An In_{Ag} center (next to 12 Ag) in Ag7Li (space group Fm-3m, no. 225) (3.57% In) was studied in LDA, where its electronic density of states near the Fermi level (within about 0.4 eV) equals 0.274 states/eV per atom. Within PBE+D4, a (11-20) film of SrLa (about 12 Å thick, with Ca for the outermost Sr) is found to have a workfunction of 2.81 eV.